Calculated properties

The (010) surface of Ag5Cu (Amm2) (4.2 Å film) was studied in r²SCAN, where its average nearest-neighbor distance equals 2.701 angstrom, its film thickness t from the outermost nuclear positions equals 2.845 angstrom and its smallest interatomic separation equals 2.345 angstrom. A (110)-oriented surface of intermetallic LaYAgCu (P4mm) (thickness t = 5.0 Å) was studied in r²SCAN, where its average nearest-neighbor distance equals 2.807 angstrom, its film thickness t from the outermost nuclear positions equals 2.897 angstrom and its smallest interatomic separation equals 2.722 angstrom.